{"compound": "ordered Mg₀.₅Cd₀.₅S", "space_group": "P4̄m2", "system": "under biaxial strain of +1% in the (001) plane", "method": "DFT-PBEsol", "strain-induced change in total energy [meV atom⁻¹]": 0.607, "mean in-plane stress σ∥ (positive = tensile) [GPa]": 0.460}
{"compound": "ordered Sc₀.₅Al₀.₅N", "space_group": "P3m1", "system": "under biaxial strain of +2.4% in the (0001) plane", "method": "SevenNet-l3i5 (machine-learned potential)", "strain-induced change in total energy [meV atom⁻¹]": 9.313, "mean in-plane stress σ∥ (positive = tensile) [GPa]": 4.425}
{"compound": "magnesium silicide", "space_group": "Fm3̄m", "system": "+3% strain along [001], no Poisson relaxation", "method": "WC", "strain-induced change in total energy [meV atom⁻¹]": 7.187, "applied uniaxial stress (σ > 0 for tension) [GPa]": 3.498}
{"compound": "GaAlO₃", "space_group": "R3m", "system": "under biaxial strain of +0.5% in the (0001) plane", "method": "PET-OMat-S+D3(BJ) (machine-learned potential)", "strain-induced change in total energy [meV atom⁻¹]": 0.485, "mean in-plane stress σ∥ (positive = tensile) [GPa]": 1.462}